First-principles data

1. ZrSrP2O8 in P-3: SevenNet-l3i5 (machine-learned potential) (remark: without LO-TO splitting) highest zone-center phonon 1141 cm-1